- HfS3Se3Zr2 [P3m1]: MACE-MPA-0+D3(BJ) (machine-learned potential) cell volume per atom 23 Å^3/atom
- CaHgF4 [P4/mmm]: r2SCAN meta-GGA polycrystalline transverse sound velocity 2.208 km/s, Debye temperature derived from elastic moduli 307.2 K
- CuLa3Se7Sn [P63], -4.5% [11-20] uniaxial strain: r2SCAN meta-GGA cell volume per atom 27 Å^3/atom
- Fe2MoNi [P4/mmm], at p = 2.5 GPa: EAM (force field) (remark: doubtful: it relaxed to a cell whose proportions differ from the given one's by over 8%) lowest optical-branch frequency at the BZ center (negative for an imaginary mode) 123.0 cm^-1
- ClPSr2 [R-3m]: DFT (PBEsol) density ρ 3.454 g/cm^3, average nearest-neighbor distance ⟨d_NN⟩ 3.020 Å, length of lattice vector a 4.374 Å, c lattice constant 21.03 Å, mean distance between the strontium site and the 6 closest atoms 3.079 Å
- Sc2TiInO [P4/mmm]: r2SCAN meta-GGA mean density of states in a window of roughly ±0.2 eV centred on E_F 0.662 states/eV per atom, electron spin polarization in an energy window around E_F 6.03 %, largest atomic spin magnetic moment 0.723 μB
- MgSrTe2 [R-3m]: HSE06 hybrid DFT conduction-band effective mass 0.32 m₀
- CsTe3V [C2221]: PET-OMat-S (machine-learned potential) (remark: without LO-TO splitting) highest phonon wavenumber at q = 0 (without LO–TO splitting) 288 cm^-1